Simulation summary

| compound | space group | system | functional | average electron effective mass [m0] |
|---|---|---|---|---|
| Ca2TeO5 | C2/c, #15 | - | GGA-PBE | 0.47 |
| In2GaP3 | Cm, #8 | -1.5% biaxial strain in the (001) plane | LDA | 0.08 |
| CaSrSn2O6 | Amm2 | - | GGA-PBEsol | 0.21 |
| Cd2HgZnS4 | P3m1, #156 | +1.6% biaxial strain in the (0001) plane | r²SCAN | 0.13 |